Ag2CuPS4 (I-4), (001) surface, ending in Ag (out of AgCu) over 2 S, from the bulk band edges; HSE06 hybrid DFT; electron affinity 3.19 eV
CuInSiTe4 (I-4), (001) surface, ending in half a plane of Te over Si, from the bulk band edges; HSE06 hybrid DFT; electron affinity 3.81 eV
Ruddlesden-Popper Sr3Fe2O6 (I4/mmm), (101) surface, ending in FeO over O, from the bulk band edges; r2SCAN+U; electron affinity 2.43 eV
ordered CuIn0.5Ga0.5O2 (#164), (10-11) surface, a half layer of In termination above O, from the bulk band edges; HSE06 hybrid DFT; electron affinity 3.17 eV